Calculated properties

With PET-OMAD-S (machine-learned potential), we obtain for cubic Ru2TaPt (space group Fm-3m) a frequency of the lowest Γ-point optical mode (negative values denote imaginary frequencies) of 112.2 cm^-1. Calculations on tetragonal ZrAl2BaO6 (space group P4/mmm) with MACE-MPA-0+D3(BJ) (machine-learned potential) yield an elastic tensor component C44 of 131.3 GPa. Calculations on orthorhombic Ba2OCl2 (space group Cmmm) with DFT (PBEsol) yield an electron effective mass of 0.59 m0. Calculations on orthorhombic GeSi2O6 (space group C222) (+1.5% biaxial strain in the (001) plane) with HSE06@PBE yield a calculated bandgap of 6.35 eV. Calculations on monoclinic SnHfP2I2 (space group Pm) with r2SCAN+rVV10 yield a near-Fermi-level density of states (DOS, window half-width ≈ 0.2 eV) of 0.255 states/eV per atom. Calculations on SrV2P2O10 (space group Fdd2) with DFT (r2SCAN) yield a net magnetic moment μ of 0.13 μ_B/atom. Calculations on CsCl-type HgMn (space group Pm-3m) with SCAN yield a net magnetic moment μ of 0.00 μ_B/atom. With DFT (PBEsol), we obtain for tetragonal Pb2CuZr (space group P4/nmm) (+3.6% biaxial strain in the (001) plane, other dimensions held) an average distance from each atom to its closest neighbor of 2.919 Å, a d_min(Zr–first shell) of 3.023 Å and a maximum first-shell Zr–neighbour separation r_max of 3.362 Å.